Ru substituting for Al at the Σ3 (111)[1-10] symmetric tilt grain boundary in CsCl-type IrAl, one solute atom per 0.62 nm² / RPBE (remark: not checked against measurements) / minimum segregation energy over all sites, relative to a substitutional site in bulk IrAl (negative if bound): -1.26 eV